lithium-doped ZnO with a dopant concentration of 10^15.4 cm⁻³, grown at 1000 °C with anion share 1 and a hydrogen partial pressure of 10^0 bar by r2SCAN (remark: hydrogen from H2 or its compound with the anion, whichever gives it the lower chemical potential) → 300 K Fermi level 0.265 eV, decimal logarithm of the solubility in atoms per cubic centimetre 20.86, dopant supersaturation -2.00 eV